{"formula": "Rb2AuInI6", "sg": "P1", "xc": "r2SCAN+rVV10", "field gradient Vzz (In) [×10²¹ V/m²]": -5.74, "field gradient's asymmetry (In)": 0.55, "quadrupole coupling size (In) [MHz]": 107, "highest NQR line (In) [MHz]": 17.4}
{"formula": "monoclinic RhNi2Si2", "sg": "#12", "xc": "r2SCAN meta-GGA", "field gradient Vzz (Rh) [×10²¹ V/m²]": 4.41, "field gradient's asymmetry (Rh)": 0.46}
{"formula": "triclinic CoFe5", "sg": "#2", "xc": "r2SCAN meta-GGA", "field gradient Vzz (Co) [×10²¹ V/m²]": 2.25, "field gradient's asymmetry (Co)": 0.22, "quadrupole coupling size (Co) [MHz]": 22.9, "highest NQR line (Co) [MHz]": 4.87}
{"formula": "trigonal Mo3WSe4S4", "sg": "#156", "xc": "r2SCAN+rVV10", "field gradient Vzz (W) [×10²¹ V/m²]": -15.1, "field gradient's asymmetry (W)": 0.00}